lone Rh ad-atom on Pt(111) by transition-state theory on r²SCAN+rVV10 (remark: this method missed its lab check on barriers; only a scale, as the barrier is under 3 kT) → hopping rate per path in the easiest direction at 400 °C 1e+11 s⁻¹
Ir(CH₂CHCH₂)₂(a) → Ir(CH₂CHCH₂)(CH₂CHCH)(a) + H(a) on the Ir(100) facet by rev-vdW-DF2 (remark: this method puts whole depositions too far uphill) → ΔE of reaction with adsorbates at infinite separation -0.43 eV
gaseous AlF(OH)2, name: fluorodihydroxoaluminium by binary-encounter-Bethe (BEB) theory on G0W0 levels//ωB97X-D3(BJ) (remark: not checked against measurements) → total electron impact ionisation cross-section at 200 eV 6.42 Å², total electron impact ionisation cross-section at 500 eV 4.04 Å², total electron impact ionisation cross-section at 1000 eV 2.52 Å²
silicon, defect pair of In on a lattice site and Au on a lattice site, charge q = 0, electron spin 1, symmetry ≈ C_3v by r²SCAN on HSE06 geometries (remark: the ground state is unsure) → total spin population on the Au atoms 0.28 electrons, total spin population on the In atoms 0.02 electrons, total spin population on the Si atoms 1.70 electrons
lone NH₃ molecule on free-standing monolayer 1H-MoS₂ with a hole of one ring made by removing three Mo and three S columns by HSE06-D3(BJ) on r²SCAN+rVV10 geometries (remark: r2SCAN+rVV10 missed its lab check on the few such cases measured; the empty sheet may be in a higher spin state; one such state, which may not be the lowest) → energy relative to the free gas when chemisorbed -2.36 eV
single rhodium adatom at a close-packed step of V(110) by RPBE (remark: the same calculation in r2SCAN+rVV10 missed its lab check on metal adatoms; the adatom is metastable, as it's lower once it enters or rearranges the surface; the program warned about an electronic state) → adsorption energy at the step foot, relative to the free atom (negative = bound) -6.328 eV
gas-phase dissociative electron attachment e⁻ + Mn(OH)(acac) → Mn(OH)⁻ + acac, acac: acetylacetonato by r²SCAN-D4//ωB97X-D3(BJ) (remark: not checked against measurements) → thermochemical threshold at 0 K 3.58 eV
amorphous In-Ga-Zn oxide (In:Ga:Zn = 3:2:1), O atom (bonded to 2 In, 1 Ga and 1 Zn; 2.83 Å from the defect) at interstitial H (charge -1; as a hydroxyl; nearest metals In at 2.6 Å, Zn at 2.6 Å, In at 2.7 Å, Ga at 2.8 Å and Ga at 3.0 Å) by HSE06 on r²SCAN geometries (remark: such values missed their lab check; a learned potential made the glass; it may ionize in a larger cell; metals trap two of the electrons, and in HSE06 such forms are almost never as stable as charge +1) → ¹⁷O quadrupole coupling C_Q (eQV_zz/h) -2.31 MHz
a-GaZnO (Ga:Zn = 1:1), O atom (bonded to 2 Ga and 1 Zn at 1.81 to 1.94 Å), melt-quench model no. 8, without defects by r²SCAN with semicore states (remark: such values missed their lab check; a learned potential made the glass) → ¹⁷O quadrupole coupling C_Q (eQV_zz/h) 4.31 MHz
monoclinic zirconium dioxide [P2₁/c, monoclinic], Ir on the Zr site, charge +2, spin 3/2, about C1 symmetry, nucleus: O with 1 Ir at 1.93 Å and 2 Zr at 2.14 Å, 1.93 Å from the atom with the most spin by DD-PBE0 on HSE06 geometries → Fermi contact hyperfine coupling a_iso of ¹⁷O -4.08 MHz, electron–nuclear dipolar coupling constant T for ¹⁷O (A∥ = A_iso + 2T) -5.47 MHz, e²qQ/h for ¹⁷O -5.30 MHz, spin density integrated over the atom's Voronoi cell 0.124 electrons
amorphous In-Ga-Zn oxide (In:Ga:Zn = 5:1:3), In atom (with a share of the trapped electrons; neighbours O at 2.14, 2.19, 2.24 and 2.25 Å; nearest metal In at 2.91 Å; 2.26 Å from the defect) at an O vacancy holding one H (charge -1; as H on metal; the missing O was bonded to 2 In and 2 Zn; nearest metals Zn at 1.7 Å, Zn at 2.0 Å, In at 2.3 Å, In at 2.4 Å and Ga at 3.5 Å) by r²SCAN ΔSCF (remark: not checked against measurements; a learned potential made the glass; it may ionize in a larger cell; metals trap two of the electrons, and in HSE06 such forms are almost never as stable as charge +1; without the cell's charged background, about 0.2 eV higher per unit of positive charge) → In 3d core-level binding energy shift relative to the In average in the defect-free film -0.17 eV
SiC [F-43m], Sc on Si's site at the C core of the 90° Shockley partial, Burgers vector 1/6⟨112⟩, line along ⟨110⟩, glide plane (111), core structure: glide set, with the double-period reconstruction, one defect per 12.3 Å of line by HSE06 on r²SCAN geometries (remark: not checked against measurements) → thermodynamically stable defect charge state at the core, midgap Fermi level 0.00 e, most stable charge state in the bulk with the Fermi level at mid-gap -1 e, (0/-1) transition level above the bulk valence band maximum for the defect at the dislocation core 1.22 eV, bulk defect level (0/-1) above E_v 0.57 eV
a-InGaO (In:Ga = 1:5), 12 In atoms, melt-quench model no. 5, without defects by DFT (r2SCAN) (remark: not checked against measurements; a learned potential made the glass) → initial-state contribution to the indium 1s binding-energy shift, averaged over the 5 atoms bonded to 5 O and referenced to the average of all indium atoms 0.16 eV, initial-state contribution to the indium 1s binding-energy shift, averaged over the 7 atoms bonded to 6 O and referenced to the average of all indium atoms -0.11 eV
chlorinated monoclinic HfO₂(-111) surface at a Cl coverage of 9.2 nm⁻², ligand transfer Cl* + HBr → Br* + HCl, which hands Br to a top Hf atom (originally bonded to 4 O and 3 Cl), surface unit cell of 1.31 nm² by r²SCAN+rVV10 (remark: not checked against measurements; a far lower form of the product probably exists; includes the strain of a crowded layer) → reaction energy from the separated reactants to the separated products 0.05 eV, energy of the adsorbed product state with respect to the separated reactants -0.19 eV, desorption energy of the product molecule 0.24 eV
complex of one oxygen vacancy and 2 hydrogen atoms near the a-HfO₂/a-SiO₂ interface, 5.5 Å into the a-HfO₂ from interface 1 by hybrid DFT (HSE06) (remark: one site in one model; shallow levels aren't counted; the passivant doesn't stay bonded at the defect) → thermodynamically stable charge state with E_F at the valence band maximum of amorphous HfO₂ 4 e, most stable charge state when E_F lies at the CBM of a-HfO₂ 0.00 e
amorphous In-Ga-Zn oxide (In:Ga:Zn = 2:3:1), O atom (bonded to 1 In and 2 Ga at 1.83 to 2.16 Å), defect-free, quenched sample 5 by LAK on r²SCAN geometries (remark: such values missed their lab check; a learned potential made the glass) → ¹⁷O quadrupole coupling C_Q (eQV_zz/h) 4.21 MHz
short-circuited TiN(111)/Al₀.₈₆B₀.₁₄N(0001)/TiN(111) capacitor with a wurtzite film and Ti-terminated electrodes, 8-cation-layer film, minority cations ordered in zigzag chains, rocksalt TiN electrodes strained to the film lattice, monodomain by r²SCAN+rVV10 (remark: not checked against measurements; an interface reacted) → polarization along the film normal for the mid-film geometry at zero electric field, with respect to the layered hexagonal structure 140.2 μC cm⁻², electric displacement at the centre of the film 141.4 μC cm⁻², through-thickness strain in the middle of the film relative to bulk strained to the same in-plane lattice 0.2 %
SiHCl2 adsorbed on Si-terminated IrSi(011) (axes b < a < c) precovered with 8.9 Cl per nm², 1.57 nm² cell by RPBE//rev-vdW-DF2 (remark: the same calculation in rev-vdW-DF2 missed its lab check on clean surfaces; the layer rearranges into a higher form than its reference, and a lower one may exist; an adsorbed state may be short-lived) → formation energy taking HCl(g), SiH₄(g) and H₂(g) as reference states -0.12 eV, coverage-induced change in adsorption energy from the clean surface (positive if weaker) 2.17 eV
the aqueous reaction SiHF3 + NH2OH → SiF3(ONH2) + H2, undissociated molecules at 1 mol/L in pure water, no explicit solvent by r²SCAN-D4/SMD//B3LYP-D4 (remark: checked against only a few measurements) → Δ_rG(25 °C) -75.8 kJ mol⁻¹
cadmium telluride, Mo on the Cd site, optimal growth conditions for doping, Mo at 0 eV and Cd at -0.52 eV on a chemical-potential scale where the pure elements are 0 by r²SCAN+rVV10 with HSE06 band edges (remark: not checked against measurements) → defect formation energy ΔH_D,q (q = +2, E_F = E_V) 1.13 eV, defect formation energy ΔH_D,q (q = +1, E_F = E_V) 1.68 eV, defect formation energy ΔH_D,q (q = -1, E_F = E_V) 5.08 eV
amorphous Ga₂O₃, O atom (bonded to 3 Ga; 2.68 Å from the defect) at an O vacancy holding two H (charge +2; as one H on metal and a hydroxyl; the missing O was bonded to 3 Ga; nearest metals Ga at 1.8 Å, Ga at 1.9 Å, Ga at 2.3 Å, Ga at 3.0 Å and Ga at 3.7 Å) by DFT (r2SCAN) (remark: such values missed their lab check; a learned potential made the glass) → ¹⁷O quadrupole coupling C_Q (eQV_zz/h) 5.95 MHz, η_Q 0.26
slab of hexagonal wurtzite Al₀.₆₇Sc₀.₃₃N(0001) in contact on both sides with the (0001) surface of short-circuited ruthenium electrodes, 8 cation planes thick, ordered alloy with zigzag chains of the rarer cation, hcp Ru strained to fit the film, abrupt single-domain model, with 2/3 N added for each outermost cation at its top interface, polarized away from the top interface, at the interface that the polarization points toward by r²SCAN+rVV10 (remark: not checked against measurements) → 2D density of Al(film)···Ru(electrode) close contacts 15.7 per nm², length of the shortest contact between aluminum in the film and ruthenium in the electrode 2.60 Å, average Al(film)–Ru(electrode) contact distance 2.85 Å, 2D density of Sc(film)···Ru(electrode) close contacts 14.5 per nm², length of the shortest contact between scandium in the film and ruthenium in the electrode 2.79 Å, average Sc(film)–Ru(electrode) contact distance 3.24 Å
bond scission in SiClI₃* yielding SiClI₂* + I* on Si-terminated HfSi(210) (axes chosen so that b < c < a) by RPBE//rev-vdW-DF2 (remark: an adsorbate has partly split; a pose with a barely broken bond is lower; it probably has a faster way to split; the top lies below the separated reactants or products) → E_TS − E_IS, with the adsorbed reactant as initial state -0.03 eV
amorphous In-Ga-Zn oxide (In:Ga:Zn = 1:4:1), metal with a share of the trapped electrons at an O vacancy holding one H (charge -1; with two electrons trapped on metals) by LAK on r²SCAN geometries (remark: such values missed their lab check; a learned potential made the glass; some sites may ionize in a larger cell; some sites include a lasting rearrangement of the glass; most sites are probably less stable than at charge +1) → absolute ⁷¹Ga C_Q (highest of 31 sites where that metal is Ga) 45.8 MHz, std. dev. (1σ) of abs(C_Q) for ⁷¹Ga over 31 sites where the atom is Ga 9.4 MHz, average absolute C_Q of ⁷¹Ga, 23 sites with 3 O neighbours 25.2 MHz, average absolute C_Q of ⁷¹Ga, 4 sites with 4 O neighbours 20.9 MHz
hexagonal wurtzite ZnO with 4.17% anion-site S doping, zero stress, Zn₄₈O₄₆S₂ supercell, lowest-energy unconstrained polarization switching path found for 48 formula units by HSE06 on r²SCAN+rVV10 geometries → theoretical band gap E_g (at the transition state) 2.49 eV
pristine Cu(111), N atom (bonded to 2 C and Zr; N-C 1.45 Å, N-Zr 2.08 Å) of intact adsorbed Zr(NMe2)4, surface concentration Γ = 0.67 nm⁻² by RPBE ΔSCF on r²SCAN+rVV10 geometries (remark: not checked against measurements; the hole is probably overscreened in this small cell; a charge-transfer final state, so the main line may lie higher) → N 1s BE shift (adsorbate-free surface WF added, ref. N bonded to 2 C and Zr in TDMAZ gas) -0.19 eV
aqueous-phase Si–O bond cleavage of Si(NH₂)(OH)₂–OSiH₃ (silicon oxynitride cluster) by OH⁻ in the presence of N(CH₃)₄⁺, extra explicit H2O: 3, etchant: 1 mol/L, preassociated, mechanism: associative by r²SCAN-D4/SMD//B3LYP-D4 (remark: this method missed its lab check) → Gibbs free energy of the fourth transition state (Si-O bond cleavage) relative to the separated reactants at 25 °C 21.0 kJ mol⁻¹, Gibbs free energy of the product complex relative to the separated reactants at 25 °C -25.5 kJ mol⁻¹
MoSSe/MoSSe bilayer whose lower layer has its S side up and upper layer its S side down (Se-Mo-S then S-Mo-Se from the bottom), sliding from AbA BcB to AbA CaC, under +2% biaxial strain, stacking listed bottom to top, anions in uppercase by optB86b-vdW (remark: not checked against measurements; sensitive to the choice of valence shells) → shear domain wall energy (Frenkel-Kontorova model) 0.904 eV/nm, tensile-type domain boundary energy (Frenkel-Kontorova) 1.457 eV/nm, width of a tensile domain wall in the Frenkel–Kontorova model 5.66 nm
wurtzite GaN [P63mc], Li on Ga's site next to Sn on Ga's site, charge -1, Cs symmetry, local vibrational mode: the 8th highest of 9, in a phonon gap by DFT (r2SCAN) (remark: its lab check passed, but had no case like this) → ω_harm 425 cm-1, ω_harm (⁶Li substituted for ⁷Li at the defect Li) 433 cm-1
atomic I adsorbed on Co/Si-terminated CoSi(100) precovered with 2.6 acac per nm², 1.56 nm² cell, acac: acetylacetonate by r²SCAN+rVV10//rev-vdW-DF2 (remark: the same calculation in rev-vdW-DF2 missed its lab check on clean surfaces; the layer rearranges into a higher form than its reference, and a lower one may exist; the slab's lower magnetic state isn't used; the clean surface's cell may differ in width) → coverage-induced change in adsorption energy from the clean surface (positive if weaker) 0.52 eV
clean (110) facet of NiAl, ordered monolayer of the carboxylic acid C8H8O2 (R-COOH → RCOO* + ½ H2, R = benzyl) by optB88-vdW on rev-vdW-DF2 geometries (remark: not checked against measurements; a small difference, which magnifies errors) → grafting energy per additional molecule between grafting densities of 3.46 and 4.33 nm⁻² (negative = favourable) -2.0 eV
thermal ALD of Al3Ti on Al-terminated Al3Ti(110) from Ti(CH3)Cl3, then AlH(CH3)2, doses: 10 Pa for 2 s then 100 Pa for 10 s, with 5 s purges by a mean-field microkinetic model on r²SCAN+rVV10//rev-vdW-DF2 (worse than guessing on published processes) (remark: this model missed its lab check; growth from the precursor alone may be false; the model has no sink for the precursor's carbon, so any that stays limits growth; saturation is unsure, as dense layers rebuild the surface; the cycles deposit an excess of the co-reactant's metal, off the film's composition, with solid C favoured; the amount may depend on the film's assumed reach; the co-reactant alone keeps depositing its own metal; the outcome rests on a by-product's vapour pressure, which is very unsure) → net Al atom uptake per ALD cycle at 200 °C 290 atoms/nm², net Ti atom uptake per ALD cycle at 200 °C 11 atoms/nm²